Calculated properties

1. bare CoSi2(111), ending in a Si-Co-Si trilayer, C atom (bonded to 3 H and C; one of 3 alike) of intact adsorbed tBuNH2, coverage 0.91 per nm²: r2SCAN ΔSCF on r2SCAN+rVV10 geometries (remark: its lab check passed, but had no case like this; the hole is probably overscreened in this small cell) Fermi-referenced C 1s XPS binding energy calibrated to a single measured peak 284.97 eV